Formula	System	Method	Remark	log10 of the ZPE-corrected forward rate constant in s⁻¹ at 125 °C	log10 of the ZPE-corrected forward rate constant in s⁻¹ at 400 °C	log10 of the reverse-reaction rate per second with zero-point vibrational energy correction, 125 °C	log10 of the reverse-reaction rate per second with zero-point vibrational energy correction, 400 °C
a Si dangling bond (backed by three C) near the interface of SiO2 on the polar faces of 4H-SiC	0.8 Å into the 4H-SiC from interface 1, the Si face, (0001), of 4H-SiC against SiO2, total charge 0, reaction: Si-H → H in one of that atom's back bonds	HISS + transition-state theory with a kT/h prefactor	one path at one site in one model; the same calculation in HSE06 missed its lab check	-31.8	-13.3	10.1	11.5
regular Si-N bond near the interface of nitrided SiO2 on Si(001)	1.5 Å into the amorphous SiO2 from interface 1, total charge 0, reaction: Si-N + H2O → Si-OH + H-N	r2SCAN+rVV10 + transition-state theory with a kT/h prefactor	one path at one site in one model; not checked against measurements	-0.9	5.0	1.5	6.4